First-principles data

According to PBEsol, a HfNiGa(10-10) slab (space group No. 189) (17.6 Å film) has a surface energy of 2.44 J/m2.

At the r2SCAN level, LiAl5S4Se4 (space group P-42m) shows an average volume per atom of 22.7 Å³/atom.

According to r2SCAN, a HfNi₂Si₂(100) slab (space group No. 139) (7.4 Å film) has a DOS near EF (about ±0.2 eV) of 0.769 states/eV per atom.

At the PET-MAD-S 1.6 (machine-learned potential) level, Zr₄Rh₄InGa₃ (space group No. 44) shows a formation energy of -0.75 eV atom⁻¹.

According to PBEsol+DMFT, V_Pd⁰ (site 1 of 4) in Ca₂MnPd₇P₃ (space group No. 119) (26-atom cell) has a largest lasting magnetic moment of any d shell in the paramagnetic regime of 4.199 μB and a maximum instantaneous local moment of a d shell of 4.263 μB.

According to HISS, a CuZn₂Al(100) slab (space group No. 59) (4.3 Å film) has a DOS near EF (about ±0.2 eV) of 0.303 states/eV per atom.

At the HISS level, a RbKSe₅(010) slab (space group No. 8) (12.6 Å film) (remark: doubtful: it includes the strain energy of another functional's geometry) shows a surface energy of 0.19 J/m2.

At the r²SCAN+SOC level, Si substituting for Ge (next to 2 Ge and 8 Hf) in Hf4MoGe3 (space group C2/c) (1 in 12) (remark: doubtful: it includes the strain energy of another functional's geometry) shows an energy of substitution of -0.38 eV.